Simulation summary

* Pb₂Ti₃O₈ (C2/m, No. 12), point defect V_O, lattice site 8j, frac. coords. 0.09 0.23 0.89, grown under conditions where the defect forms most readily: r2SCAN+rVV10 with HSE06 band edges (remark: further charges may be stable) formation energy with Fermi level in mid gap 0.48 eV
* GaAl₃Sb₄ (P4̄3m, No. 215), point defect Pr_Ga, in the growth limit that most favours this defect: r2SCAN+rVV10 with HSE06 band edges formation energy with Fermi level in mid gap 2.52 eV